Computed values

Formula  Symmetry  Case  Functional  Remark  Result
N4NbTi3  I4/mmm  -  PET-OMAD-S (machine-learned potential)  -  lowest optical phonon frequency at Γ (imaginary shown as negative) 28.76 cm⁻¹
MgCdTeS  Pm  -  PBEsol  -  calculated band gap 1.1 eV
Cd3MgS4  Amm2  -  r²SCAN  -  lowest optical phonon frequency at Γ (imaginary shown as negative) 42.66 cm⁻¹; average κL at 300 K 8.586 W/(m K); average lattice thermal conductivity of the isotopically pure crystal at 300 K 8.848 W/(m K)
PdV8  I4/mmm  -  MACE-MPA-0 (machine-learned potential)  -  lowest optical phonon frequency at Γ (imaginary shown as negative) 114.9 cm⁻¹
KO2PdRb  C2/m  -  MACE-MPA-0 (machine-learned potential)  -  lowest optical phonon frequency at Γ (imaginary shown as negative) 48.20 cm⁻¹
Ga2Al2PN3  R3m  -  PBEsol  -  average volume per atom 13 Å³ per atom
Ge9Pb7  P3m1  on the lattice of Sn7Ge9  HSE06  -  calculated band gap 0.0 eV
CInMoTi  P-6m2  -  BLYP  -  calculated band gap 0.0 eV
Hf2TiC2  R-3m  -  PBEsol  -  average volume per atom 14 Å³ per atom
As2LaNi2  Fmmm  -  r²SCAN  -  density of states within about 0.4 eV of the Fermi energy 0.530 states/eV per atom
Cs2H6IrK  Fm-3m  -  RPA@r²SCAN  -  E_form -0.4 eV per atom
AgCuSc2Se4  I-42m  -  PET-MAD-S 1.6+D3(BJ) (machine-learned potential)  without LO-TO splitting  highest optical phonon frequency at Γ 273 cm⁻¹
CsLiP2Zn2  P-3m1  -  PET-OMat-S (machine-learned potential)  without LO-TO splitting  highest optical phonon frequency at Γ 316 cm⁻¹
Ca3GaN3  P4/mmm  -  r²SCAN  -  E_form -0.9 eV per atom
Al3Ga2In2Sb7  R3m  -  PBEsol  -  average volume per atom 31 Å³ per atom
NbRh3  Pm-3m  -2% biaxial strain in the (111) plane  PET-OMat-S (machine-learned potential)  -  lowest optical phonon frequency at Γ (imaginary shown as negative) 143.2 cm⁻¹
AlB3P3Sb  Cm  -  PBEsol  -  average volume per atom 15 Å³ per atom
Mg3Zn3S5Se  P3m1  -  PBEsol  -  electron effective mass 0.19 mₑ
infinite-layer CuO2Sr  P4/mmm  +0.75% uniaxial strain along [100]  HSEsol  -  average volume per atom 13 Å³ per atom
Ca2MgSe3  Cc  -  MACE-MPA-0 (machine-learned potential)  -  G_VRH 6.89 GPa; VRH-averaged elastic modulus E 19.39 GPa; maximum phonon frequency at Γ (simulation cell) 243.2 cm⁻¹; formation energy referenced to the F-43m phases of MgSe and CaSe 18.05 meV per atom; Poisson's ratio (Hill) 0.407; vL (polycrystal) 3.892 km s⁻¹
Al2Pd  Fm-3m  +3.6% biaxial strain in the (001) plane  PET-MAD-S 1.6 (machine-learned potential)  -  lowest optical phonon frequency at Γ (imaginary shown as negative) 218.7 cm⁻¹
CaSnTe2  P4/mmm  -  HSE06  -  average volume per atom 32 Å³ per atom
AlAsB3N3  Pm  -  LDA  -  density of states within about 0.4 eV of the Fermi energy 0.147 states/eV per atom
IrRbS2  R-3m  -  TPSS  -  average volume per atom 25 Å³ per atom
C3N2Nb6  C2/m  -  PBEsol  -  density of states within about 0.4 eV of the Fermi energy 0.394 states/eV per atom; G_VRH 158.7 GPa; VRH-averaged elastic modulus E 398.2 GPa; Poisson's ratio (Hill) 0.255; vL (polycrystal) 7.759 km s⁻¹; transverse elastic wave velocity in the polycrystal 4.450 km s⁻¹
Ir2NiSi6  P-3m1  -  SevenNet-l3i5 (machine-learned potential)  -  lowest optical phonon frequency at Γ (imaginary shown as negative) 32.36 cm⁻¹
YScCu2O2Te2  P4mm  -  r²SCAN  -  lowest optical phonon frequency at Γ (imaginary shown as negative) 47.04 cm⁻¹
O6PbTiZn2  R3  -  WC  doubtful: it includes the strain energy of another functional's geometry  E_form -1.7 eV per atom
Au6Hg2Pt3Zn  Cmm2  -2% biaxial strain in the (100) plane  PBEsol  without LO-TO splitting  highest optical phonon frequency at Γ 169 cm⁻¹
IrAgCuGa  F-43m  -  PBEsol  -  lowest optical phonon frequency at Γ (imaginary shown as negative) 125.6 cm⁻¹
MgNiO2  P4/mmm  -  LDA  doubtful: the run may have ended in a false, metastable or unconverged electronic or spin state  maximum phonon frequency at Γ (simulation cell) 568.3 cm⁻¹
CdNaO2Rb  C2/m  -  r²SCAN  -  average volume per atom 18 Å³ per atom